Hf(NEtMe)4 adsorbed on amorphous SiO2 with 4.1 OH per nm², coverage 0.69 per nm², reacted: HfC12H33N4 (with H from the surface, on O) | ωB97M-V//r2SCAN+rVV10 (remark: the same calculation in r2SCAN+rVV10 missed its lab check; one small patch, and a learned potential made the glass; the surface is metastable, as it has a lower form; other products may be lower) | ΔE<sub>ads</sub>, reactive, from the gas phase (exothermic < 0): -2.86 eV